Calculated properties

compound  space group  theory  formation energy from the elements [eV/atom]
Lu2UHfO8  I-4  HSE  -3.54